{"formula": "the reactant complex of the gas-phase abstraction Ir(EtCp)(chd) + H → Ir(cyclo[C(CHCH3)CHCHCHCH])(chd) + H2", "case": "doublet; chd: 1,3-cyclohexadiene", "xc": "PW6B95-D3(BJ)//ωB97X-D3(BJ)", "remark": "not checked against measurements", "enthalpy relative to the separated reactants at 298 K [kJ/mol]": -2.1}
{"formula": "the reaction TiNF2* → TiF2* + N* on N/Ti-terminated TiN(100)", "xc": "RPBE//rev-vdW-DF2", "Ea from the adsorbed reactant [eV]": 2.88}
{"formula": "CH₂CCH₂* → CH₂C* + CH₂* on Cu(111)", "xc": "optB88-vdW//rev-vdW-DF2", "remark": "the same calculation in rev-vdW-DF2 missed its lab check", "Ea from the adsorbed reactant [eV]": 1.33, "transition-state energy relative to the gas-phase reactant [eV]": 0.76}
{"formula": "N,N'-diisopropylformamidine adsorbed on hydroxylated α-Al2O3(0001), with 15.3 bridging OH per nm²", "case": "molecular adsorption, coverage 0.73 nm⁻²", "xc": "r2SCAN+rVV10", "remark": "not checked against measurements", "adsorbate binding energy Eb (more negative = stronger binding) [eV]": -1.05}
{"formula": "HfO₂(-111) (monoclinic phase, bare surface)", "case": "reaction Hf(CF3COO)2* + CF3COOH(g) → Hf(CF3COO)3* + H* (on O) at a top Hf atom (originally bonded to 6 O), periodic surface cell, 1.31 nm² in area", "xc": "HSE06-D3(BJ)//r2SCAN+rVV10", "remark": "not checked against measurements; a state may be metastable", "reaction energy ΔE for taking up the ligand [eV]": -2.10}
{"formula": "pseudomorphic Ru film on Pd(111)", "xc": "r2SCAN+rVV10", "remark": "this method missed its lab check on wetting; the program warned about an electronic state; the slab's magnetism may be an artefact", "layer 2 addition energy per atom, relative to the equilibrium bulk metal [eV]": -0.24, "layer 3 addition energy per atom, relative to the equilibrium bulk metal [eV]": -0.03}
{"formula": "low-density a-InGaZnO₄ (ρ = 5.24 g/cm³)", "case": "O atom (bonded to 3 In; 2.74 Å from the defect) at interstitial H (charge -1; as H on metal; nearest metals In at 1.8 Å, In at 1.9 Å, Zn at 2.8 Å, Zn at 3.0 Å and Zn at 3.3 Å)", "xc": "r2SCAN", "remark": "such values missed their lab check; a learned potential made the glass; usually not the lowest form at this charge; includes a lasting rearrangement of the glass", "C_Q (e²qQ/h) of ¹⁷O [MHz]": 4.90, "EFG asymmetry parameter η": 0.35}
{"formula": "dinickel silicide (Ni₂Si)", "sg": "Pnma", "case": "free-standing 0.49 nm thick (100) film, [001] transport at 300 K, 12-atomic-layer slab with two Ni-terminated surfaces, each cleaved 0.63 Å above the underlying Ni layer", "xc": "RPBE on rescaled r2SCAN geometries", "remark": "not checked against measurements", "ballistic Landauer conductance per unit width at μ − EF = -0.2 eV [G₀/nm]": 5.19, "ballistic Landauer conductance per unit width at μ − EF = -0.1 eV [G₀/nm]": 4.30, "ballistic Landauer conductance per unit width at μ − EF = +0.1 eV [G₀/nm]": 4.16, "ballistic Landauer conductance per unit width at μ − EF = +0.2 eV [G₀/nm]": 4.16}